When gaseous FeCpH(CO)2 is calculated with PBE0-D3(BJ), the total dipole moment is 2.95 D, the HOMO level is -6.85 eV, the computed energy difference between the LUMO and the HOMO is 6.28 eV, the ZPVE is 292.3 kJ/mol, the standard entropy S° at 298 K is 390 J/(mol K) and the calculated harmonic wavenumber of the strongest IR absorption band is 2084 1/cm.
When the reaction H(g) + H* → H2(g) (abstraction by a radical) at a surface Al atom on AlN(0001):H (H-covered to 0.75 monolayer, 1.00 nm² periodic surface cell) is calculated with RPBE//r2SCAN+rVV10 (remark: r2SCAN+rVV10 missed its lab check on barriers; no saddle was found), the ΔE‡_overall, largest rise from any state to a subsequent one, desorption step included is 0.14 eV.
When a pair of neutral Na and Mn atoms in vacuum (unrestricted formalism, lowest electronic state obtained) is calculated with scalar-relativistic r2SCAN (remark: spin-contaminated, so the true ground state's may differ), the net number of unpaired spins at a separation of 1.4 Å is 4, the net number of unpaired spins at a separation of 1.5 Å is 4, the net number of unpaired spins at a separation of 1.6 Å is 4, the net number of unpaired spins at a separation of 1.8 Å is 4, the net number of unpaired spins at a separation of 2 Å is 4 and the net number of unpaired spins at a separation of 2.2 Å is 4.
We ran transition-state theory on optB88-vdW//r2SCAN+rVV10 on tetrakis(ethylmethylamido)hafnium adsorbed on OH-covered Cu₂O(100) (5.6 bridging OH per nm²), a model for native Cu oxide (in-plane cell area 1.43 nm², pressure of the gas 10 Pa) (remark: not checked against measurements) and found that its log10 of the equilibrium site occupancy (fraction of sites) by the intact molecule at 250 °C, neglecting reactions is -3.8.
When a dangling bond of Si3≡Si• type near the Si(001)/HfO₂ interface (0.7 Å into the Si from interface 2, the lower (001) face of Si against HfO2, total charge +1, reaction: Si-H + H in a bond of the channel → bare Si + H2) is calculated with r2SCAN (remark: one path at one site in one model; only H's modes are counted; the same calculation in HSE06 missed its lab check), the zero-point vibrational energy (ZPVE) correction to the forward barrier height, with H is -0.070 eV, the zero-point vibrational energy (ZPVE) correction to the forward barrier height, deuterium case is -0.050 eV, the ΔE_ZPE,rev (H) is -0.019 eV, the zero-point energy correction to the reverse barrier for deuterium is -0.013 eV, the ZPE correction to ΔE_rxn with ordinary hydrogen (protium) is -0.052 eV and the reaction ZPE change, products minus reactants, with D is -0.037 eV.
When an O atom (bonded to 3 In and 1 Zn at 2.11 to 2.49 Å) in amorphous phase of InGaZnO₄ (3 K/ps quench) (defect-free, melt-quenched sample 5) is calculated with r2SCAN (remark: such values missed their lab check; a learned potential made the glass), the ¹⁷O quadrupolar coupling constant C_Q is 4.98 MHz and the electric-field-gradient (EFG) asymmetry η is 0.20.
We ran ωB97X-D3(BJ) on the transition state of the gas-phase protolysis TaF5 + HCl → TaClF4 + HF (singlet path) and found that its H···F separation in the nascent bond is 1.20 Å and its Mayer bond order of the forming H-F bond is 0.39.
We ran ωB97M-V/SMD//B3LYP-D4 with 12 explicit outer waters on aqueous-phase [Ir(OH)(H₂O)₅]2+ (octahedral, spin multiplicity 1) and found that its average combined charge of the outer solvating waters in the intrinsic atomic orbital scheme is 0.60 e.
When an ordered monolayer of the thiol C10H5F17S (R-SH → RS* + H*, R = 1H,1H,2H,2H-perfluorodecyl, H* on a surface anion) on anatase-type TiO₂ with a clean exposed (101) plane (Γ = 2.58 molecules nm⁻², 1/cell) is calculated with rev-vdW-DF2 (remark: not checked against measurements; protons moved, so the layer isn't quite the equation's product), the average reaction energy per adsorbate (uncoated surface and gas as reference, negative = favourable) is -1.51 eV and the ΔE_rxn per unit area (vs uncoated surface + gas, negative if exothermic) is -3.9 eV/nm².
When the H-transfer step from adsorbed CCHCH(O)CHCHC to the Ru(101̄5) surface, CCHCH(O)CHCHC* → CCHCHC(O)CHC* + H* is calculated with optB88-vdW//rev-vdW-DF2 (remark: the same calculation in rev-vdW-DF2 missed its lab check), the transition-state energy relative to the adsorbed reactant is 1.01 eV.
When the aqueous cleavage of the Ge-O bond of Ge(OH)3-OSiH3 (a cluster model of SiGe's oxide) by HF2⁻ with NH4⁺ (3 further explicit waters, etchant at 1 mol/L, its parts already together, associative path) is calculated with B3LYP-D4/C-PCM (remark: this method missed its lab check; the vibrations don't confirm a saddle), the ΔG at 25 °C from the lower to the upper of the two points defining the ωB97M-V barrier is 30.1 kJ/mol.
We ran HSE06-D3(BJ)//r2SCAN+rVV10 on the reaction Zn* + F* + Hacac(g) → Zn(acac)* + HF(g) at the added Zn atom (originally bonded to 5 F) on ZnF₂(110) with a single ZnF₂ unit added (1.65 nm² surface cell) (remark: not checked against measurements) and found that its ligand-uptake reaction energy is -0.96 eV.
We ran PBE0-D3(BJ)/SMD//B3LYP-D4 on the aqueous cleavage of the Si-N bond of SiH-NH at a corner of the cage Si4(NH)6, whose other corners bear H (a cluster model of silicon nitride) by water (3 further explicit waters, in pure water, a second alternative to the lowest path found, associative path) (remark: this method missed its lab check; ωB97M-V's Si-N barriers are far below those from measured etch rates) and found that its effective activation Gibbs energy at 25 °C (maximum rise above the lowest preceding minimum, reactants included) is 79.2 kJ/mol.
We ran transition-state theory on r2SCAN+rVV10 on a single Ga atom adsorbed on bare Si(100) in the p(2×2) asymmetric-dimer reconstruction (remark: this method missed its lab check on barriers; may depend on the cell and k-mesh) and found that its k_hop,2 per path, second-easiest direction (T = 25 °C) is 9000 s⁻¹, its k_hop,2 per path, second-easiest direction (T = 100 °C) is 540000 s⁻¹, its k_hop,2 per path, second-easiest direction (T = 250 °C) is 5.8e+07 s⁻¹ and its k_hop,2 per path, second-easiest direction (T = 400 °C) is 7.7e+08 s⁻¹.
When CsCl-type RuSi in Pm3̄m is calculated with r2SCAN + Boltzmann transport (remark: this method missed its lab check), the EMFP at 295 K (ρλ product / phonon-limited resistivity) is 41.2 nm and the current-weighted average mean free path of electrons at 295 K is 46.1 nm.
We ran BEEF-vdW on rev-vdW-DF2 geometries on an ordered monolayer of the phosphonic acid C10H6F17O3P (R-PO(OH)2 → RPO3H* + ½ H2, R = 1H,1H,2H,2H-perfluorodecyl) on bare Cu(111) substrate (Γ = 2.6 molecules nm⁻², 1/cell) (remark: this kind of calculation missed its lab check; such changes were mostly too negative) and found that its ΔWF upon coating is -0.74 eV.
We ran LDA on the AbbA BccB CaaC polytype of 3-layer InSe (stacking listed bottom to top, anions in uppercase) (remark: not checked against measurements) and found that its lattice parameter fixed to that of the isolated monolayer is 3.951 Å, its electrostatic potential of the top vacuum region relative to the bottom one is -25.0 mV and its out-of-plane 2D polarization (positive upward) is -0.221 pC/m.
We ran RPBE on S at the Σ13 (510)[001] symmetric tilt grain boundary in bcc Mo (1.32 solute atoms per nm²) (remark: the same calculation in r2SCAN missed its lab check) and found that its E_seg at the most stable site (reference: most stable site in bulk Mo, negative = bound) is -2.63 eV.
We ran HSE06 on Ta on Si's site in 4H-SiC in P63mc (on the 2a site with 4 C neighbours at a mean 1.88 Å) (remark: a lower state may be missing; a charge may not be stable; a further charge may be stable) and found that its lowest stable charge state is -1 e.
When gaseous Al(NMe2)3 (name: tris(dimethylamido)aluminium) is calculated with B2GP-PLYP-D3(BJ)//ωB97X-D3(BJ) (remark: not checked against measurements), the adiabatic ionization potential is 7.50 eV.
We ran r2SCAN-D4//PBE0-D3(BJ) on the gas-phase reaction Si(iPr)4 → SiH(iPr)3 + propene (remark: not checked against measurements) and found that its single-step enthalpy barrier at 298 K is 342.3 kJ/mol.
When tBuCOOH adsorbed on amorphous SiO2 with 4.1 Si-CH3 per nm² (coverage 0.69 per nm², reacted: C6H13O2 (with CH3 from the surface, on Si)) is calculated with r2SCAN+rVV10 (remark: not checked against measurements; one small patch, and a learned potential made the glass; other products may be lower), the E_ads for reactive adsorption from the gas phase (negative if exothermic) is -1.09 eV.
We ran B3LYP-D4/C-PCM on the second transition state in the aqueous oxidation of the Si-Si bond of Si(GeH3)(SiH3)(OH)-SiH3 (a cluster model of SiGe) by peracetic acid (3 further explicit waters, etchant at 1 mol/L, multistep oxidation; at this point: H transfer) and found that its distance between the central Si and the leaving Si is 2.359 Å and its imaginary frequency (absolute value) is 228 1/cm.
When the nitrogen-on-oxygen substitutional defect in amorphous indium-gallium-zinc oxide (In:Ga:Zn molar ratio of 4:1:1) (O site with Ga–O = 2.07 Å and In–O = 2.18, 2.19, 2.20 Å before defect formation, E_F = E_CBM, chemical potentials from ½N₂ and ½O₂) is calculated with HISS (remark: a learned potential made the glass; not checked against measurements, and a related check on crystals missed; a single hole may be bound too weakly; one site in one model), the E_form, charge state 0 is 5.10 eV.